With PBEsol, we obtain for MgAg2Cu [I4/mmm] a K0 of 101 GPa. Calculations on CaInAlS4 [Cmcm] with PBEsol yield a K0 of 55 GPa. Calculations on K2H2Se [C2/c, #15] with MACE-MPA-0 (machine-learned potential) yield a K0 of 13 GPa. With r²SCAN, we obtain for Pt2CuAl3 [P-3m1, #164] a K0 of 177 GPa.